| Compound | Symmetry | System | Functional | Remark | Result |
|---|---|---|---|---|---|
| tetragonal Fe2MnSnN | P4/mmm | - | vdW-DF | doubtful: the result may owe much to the strain of another method's geometry | electronic DOS in a window of about ±0.4 eV centered on the Fermi energy 0.941 states/eV per atom; spin polarization near the Fermi level -8.35 %; largest on-site spin moment 2.102 μ_B |
| tetragonal U2Rh2In | P4/mbm | Pt(Rh), doped with 25% platinum | PBEsol | - | electronic DOS in a window of about ±0.4 eV centered on the Fermi energy 2.296 states/eV per atom; spin polarization near the Fermi level 52.87 %; net magnetic moment of the simulation cell (spin only) 5.582 μ_B; largest on-site spin moment 1.325 μ_B |
| hexagonal Zr3RhCu2Al3 | P-62m | - | PBEsol | doubtful: the average over energy may be far from the value at the Fermi level itself, and can even change the other way | electronic DOS in a window of about ±0.4 eV centered on the Fermi energy 0.765 states/eV per atom |
| tetragonal Sr2PdAg | P4/mmm | Mg(Sr), 1-in-16 replacement | v2-sregTM | - | electronic DOS in a window of about ±0.4 eV centered on the Fermi energy 0.477 states/eV per atom |
| rhombohedral La6Rh2CoAu | R3 | V(Rh)^× (next to 1 Au and 6 La), 30-atom supercell | HSE06 | - | electronic DOS in a window of about ±0.4 eV centered on the Fermi energy 0.711 states/eV per atom |
| Sn7Ge4Si | P3m1 | neutral Si-on-Ge antisite (site 1 of 4), 36-atom cell | HSE03 | - | electronic DOS in a window of about ±0.4 eV centered on the Fermi energy 0.079 states/eV per atom |
| monoclinic ZrNbSn2Te2Se6 | Pm | - | BEEF-vdW | - | electronic DOS in a window of about ±0.4 eV centered on the Fermi energy 0.305 states/eV per atom |
| cubic Laves phase TaCr2 | - | Li(Cr), doped with 25% lithium | HSE06 | - | electronic DOS in a window of about ±0.4 eV centered on the Fermi energy 0.651 states/eV per atom |
| trigonal Nb3V2CN4 | P3m1 | Va(Nb)^× (site 3 of 3), 40-atom supercell | r2SCAN | - | electronic DOS in a window of about ±0.4 eV centered on the Fermi energy 0.334 states/eV per atom |
| cubic MgIrNiGa | F-43m | Co(Ni), 1-in-8 replacement | PBEsol | - | electronic DOS in a window of about ±0.4 eV centered on the Fermi energy 0.373 states/eV per atom |
| monoclinic Hf8C4N3 | C2/m | Ti(Hf) (next to 4 C and 1 N), 1-in-16 replacement | HSE06 | - | electronic DOS in a window of about ±0.4 eV centered on the Fermi energy 0.203 states/eV per atom |
| tetragonal Ti3RhZn2 | P4mm | V(Ti)^× (next to 9 Ti and 5 Zn), 24-atom supercell | r2SCAN | - | electronic DOS in a window of about ±0.4 eV centered on the Fermi energy 0.844 states/eV per atom |
| trigonal Zr2Si | P31m | Sn(Si) (site 1 of 2), 1-in-9 replacement | BLYP | - | electronic DOS in a window of about ±0.4 eV centered on the Fermi energy 0.847 states/eV per atom |
| IrCuIn4 | Fmmm | Ag substituting for Cu, 1 in 4 | PBEsol | - | electronic DOS in a window of about ±0.4 eV centered on the Fermi energy 0.507 states/eV per atom |
| tetragonal Sc3AgIn2 | P4/mmm | - | r2SCAN-L | - | electronic DOS in a window of about ±0.4 eV centered on the Fermi energy 0.834 states/eV per atom |
| cubic CoHfF6 | Fm-3m | V(Hf)^×, 32-atom supercell | r2SCAN | - | electronic DOS in a window of about ±0.4 eV centered on the Fermi energy 0.279 states/eV per atom; spin polarization near the Fermi level -11.33 %; net magnetic moment of the simulation cell (spin only) 14.93 μ_B; largest on-site spin moment 3.002 μ_B |